With DFT (PBE), we obtain for Ba2InBSe5 (Pmc21) a mass density of 4.76 g/cm^3, a formation energy with respect to competing phases of 21 meV per atom and an E_coh of 3.97 eV/atom.
With DFT (PBEsol), we obtain for RbCdBrCl2 (P4/mbm, No. 127) a mass density of 4.09 g/cm^3.
With DFT (r2SCAN), we obtain for Rb2SnO2F2 (I4/mmm) a mass density of 5.07 g/cm^3, a formation energy with respect to competing phases of 76 meV per atom and an E_coh of 4.11 eV/atom.
With DFT (r2SCAN), we obtain for ThCo3 (R-3m, No. 166) a mass density of 11.21 g/cm^3, a formation energy with respect to competing phases of 54 meV per atom, an E_coh of 5.07 eV/atom and a DOS(E_F) of 0.81 per eV per atom.
With DFT (r2SCAN), we obtain for LaNi3B2 (P6/mmm, No. 191) a mass density of 7.94 g/cm^3, an E_coh of 5.36 eV/atom and a DOS(E_F) of 0.794 per eV per atom.
With r2SCAN+rVV10, we obtain for KAuTl4Se2 (I4/mcm) a mass density of 8.88 g/cm^3, a formation energy with respect to competing phases of 61 meV per atom and an E_coh of 2.88 eV/atom.
Calculations on Na2NiF5 (C2/c, No. 15) with r2SCAN+U yield a mass density of 3.41 g/cm^3 and a formation energy with respect to competing phases of -3 meV per atom.
With r2SCAN+U, we obtain for Cs2V5O13 (I4mm, No. 107) a mass density of 3.38 g/cm^3 and a formation energy with respect to competing phases of -6 meV per atom. Experiment gives it a density of 3.39 g/cm³ (tetragonal).
Calculations on SmRhIn2 (Cmcm) with DFT (PBE) yield a mass density of 8.86 g/cm^3, a formation energy with respect to competing phases of -7 meV per atom and a DOS(E_F) of 0.60 per eV per atom.
With DFT (PBE), we obtain for DyNi4B4 (P42/nmc) a mass density of 8.15 g/cm^3, a formation energy with respect to competing phases of 38 meV per atom and a DOS(E_F) of 0.66 per eV per atom.
With DFT (r2SCAN), we obtain for Na2BeH4 (P-3m1, No. 164) a mass density of 1.28 g/cm^3, a formation energy with respect to competing phases of 36 meV per atom and an E_coh of 2.46 eV/atom.
Calculations on Sr2CuCrO3S (P4/nmm, No. 129) with DFT (r2SCAN) yield a mass density of 5.27 g/cm^3 and an E_coh of 5.10 eV/atom.
Calculations on CuH2F4 (P2_1/c, No. 14) with r2SCAN+rVV10 yield a mass density of 3.59 g/cm^3, a formation energy with respect to competing phases of 33 meV per atom and an E_coh of 3.49 eV/atom.
With DFT (r2SCAN), we obtain for Ta4C2N (P6_3/mmc, No. 194) a mass density of 14.87 g/cm^3, a formation energy with respect to competing phases of 65 meV per atom, an E_coh of 8.24 eV/atom and a DOS(E_F) of 0.30 per eV per atom.
Calculations on Os2TiAl (Fm-3m, No. 225) with DFT (r2SCAN) yield a mass density of 13.42 g/cm^3, a formation energy with respect to competing phases of -22 meV per atom, an E_coh of 6.79 eV/atom and a DOS(E_F) of 0.62 per eV per atom.
With DFT (r2SCAN), we obtain for CdTiTeO6 (P312, No. 149) a mass density of 5.75 g/cm^3 and an E_coh of 4.70 eV/atom.